TASK on r²SCAN geometries predicts that P63mc 4H-SiC with 1.56% substitution of C by Ti (7.6×10²⁰ cm⁻³) (periodic array of neutral dopants, site beside 4 Si (quasi-cubic), at the undoped r2SCAN lattice, site symmetry m, no spin-orbit coupling) (remark: not checked against measurements) has an average energy of the resonant Ti d level in the conduction band (VBM = 0) of 3.20 eV, a lower edge of the Ti d level in the conduction band relative to the VBM of 3.01 eV, a top of the Ti d states in the conduction band, measured from the valence band maximum of 3.77 eV, an occupancy of the Ti d level in the conduction band of 0.0 % and a Ti site-projected character of the CB-resonant Ti d state of 49 %. TASK on r²SCAN geometries gives titanium-doped Si3Ge (P-4m2) containing 7.5×10²⁰ cm⁻³ of substitutional Ti_Si (2.08% of that sublattice) (ordered alloy, periodic array of neutral dopants, site beside 2 Si and 2 Ge, at the undoped r2SCAN lattice, no spin-orbit coupling) (remark: not checked against measurements) an average energy of the resonant Ti d level in the conduction band (VBM = 0) of 1.51 eV, a lower edge of the Ti d level in the conduction band relative to the VBM of 0.96 eV, a top of the Ti d states in the conduction band, measured from the valence band maximum of 2.64 eV, an occupancy of the Ti d level in the conduction band of 0.0 % and a Ti site-projected character of the CB-resonant Ti d state of 55 %.